Calculated properties

We ran r²SCAN on LuScInF7 (space group Amm2) (remark: doubtful: the cell and its end members may not have kept one structure) and found that its excess enthalpy over a mechanical mixture of Cmmm Sc<sub>2</sub>InF<sub>7</sub> and Cmmm Lu<sub>2</sub>InF<sub>7</sub> is 7.928 meV/atom.